DFT results

When the (010) surface plane of ordered Ge0.75Si0.25C (space group Cm) (13.0 Å thin film) is calculated with mBEEF (remark: doubtful: it includes the strain energy of another functional's geometry), the surface energy per unit area is 0.92 J/m².
We ran PBEsol on the (110) surface plane of ordered Mg0.8Zn0.2Rh (space group P4/mmm) (6.5 Å thin film) and found that its surface energy per unit area is 1.81 J/m².